Calculated properties

## wurtzite gallium nitride (P6₃mc, no. 186), nearest-neighbor Ca_Ga–Mn_Ga pair, total spin moment of 3 μB in the 0 charge state and 4 μB in the -1 charge state
HISS results
mass-weighted displacement ΔQ between charge states 0 and -1: 1.28 amu^½ Å
largest atomic displacement between the 0 and -1 charge states: 0.15 Å

## monoclinic HfO2 (P21/c), W on Hf's site next to interstitial H, net spin 2 μB at charge -1 and 1 μB at charge -2, in a metastable form at charge -2
DFT-r2SCAN results
remark: one charge would lose its carrier to a band
mass-weighted displacement ΔQ between charge states -1 and -2: 3.38 amu^½ Å
largest atomic displacement between the -1 and -2 charge states: 0.29 Å

## interstitial H at the interface between SiO₂ and Si₀.₅Ge₀.₅(001) strained to the Si lattice, 8.6 Å inside Si₀.₅Ge₀.₅ from interface 1, neighbours 1 Ge + 1 Si (charge +1) and 1 Si (charge -1)
DFT-HSE06 results
remark: one site in one model; includes a wider rearrangement of the stack; this method missed its lab check; includes rebonding
mass-weighted displacement ΔQ between charge states +1 and -1: 23.4 amu^½ Å

## CuAu-I ordered InGaAs2 (P-4m2), Ag on Ga's site, net spin 0 μB at charge 0 and 1 μB at charge -1
DFT-HSE06 results
remark: the spin is unsure
mass-weighted displacement ΔQ between charge states 0 and -1: 1.48 amu^½ Å
largest atomic displacement between the 0 and -1 charge states: 0.04 Å